* the transition state of the gas-phase abstraction Cu(dmap)2 + OH → Cu(CH3N(CH3)CHCH(CH3)O)(dmap) + H2O, singlet path; dmap: 1-dimethylamino-2-propoxide: ωB97X-D3(BJ) (remark: spin-contaminated) unsigned imaginary frequency ν_i 1083 cm⁻¹, Hirshfeld fragment charge (first reactant) 0.15 e, magnitude of the net spin population on the first reactant's atoms 0.61
* TS of the protolysis Al(C₂H₅)(NH₂)₂(g) + NH₃(g) → Al(NH₂)₃(g) + C₂H₆(g), on the singlet surface: ωB97X-D3(BJ) unsigned imaginary frequency ν_i 1495 cm⁻¹, length of the additional Al-H bond between the two reactants 1.79 Å, order of the additional aluminum-hydrogen bond between the two reacting species from Mayer analysis 0.17, Hirshfeld fragment charge (first reactant) -0.05 e
* the transition state of the gas-phase ligand exchange SiHCl(CH3)2 + SiH4 → SiH2ClCH3 + SiH3CH3, singlet path: ωB97X-D3(BJ) unsigned imaginary frequency ν_i 340 cm⁻¹, silicon–silicon distance for the additional bond joining the two reactants 2.60 Å, Mayer bond order of the additional Si–Si bond between the two reactants 0.34, Hirshfeld fragment charge (first reactant) 0.04 e
* first-order saddle point along the gas-phase oxidative-addition pathway from Rh(CH₂CHCH₂)(CO)₂ + HBr to RhH(CH₂CHCH₂)Br(CO)₂, on the singlet surface: ωB97X-D3(BJ) unsigned imaginary frequency ν_i 112 cm⁻¹, Hirshfeld fragment charge (first reactant) 0.10 e
* transition state of the gas-phase oxidative addition Ru(acac)2(CO) + HI → RuH(acac)2I(CO), singlet path, step 2 of 2; acac: acetylacetonate: ωB97X-D3(BJ) unsigned imaginary frequency ν_i 258 cm⁻¹, length of the additional C-H bond between the two reactants 1.41 Å, order of the additional carbon-hydrogen bond between the two reacting species from Mayer analysis 0.33, Hirshfeld fragment charge (first reactant) 0.25 e
* the transition state of the gas-phase abstraction SiCl(CH3)3 + SiCl3 → Si(CH3)3 + SiCl4, doublet path: ωB97X-D3(BJ) unsigned imaginary frequency ν_i 111 cm⁻¹, silicon–silicon distance for the additional bond joining the two reactants 2.61 Å, Mayer bond order of the additional Si–Si bond between the two reactants 0.50, Hirshfeld fragment charge (first reactant) 0.11 e, net spin population on the first reactant fragment 0.60
* second transition state in the aqueous cleavage of the Sn-O bond of Sn(OH)3-OIn(OH)2(H2O) (a cluster model of an oxide of In, Ga, Zn or Sn, such as IGZO or ITO) by HF, 3 further explicit waters, etchant at 1 mol/L, a path on which the metal first binds the new group; at this point: Sn-O breaks: B3LYP-D4/C-PCM imag. freq. (abs. value) 89 cm⁻¹
* the transition state of the gas-phase ligand exchange Cu(dmap)2 + Zn(C2H5)2 → Cu(C2H5)(dmap) + Zn(C2H5)(dmap), doublet path; dmap: 1-dimethylamino-2-propoxide: ωB97X-D3(BJ) unsigned imaginary frequency ν_i 72 cm⁻¹, Hirshfeld fragment charge (first reactant) 0.11 e, net spin population on the first reactant fragment 0.89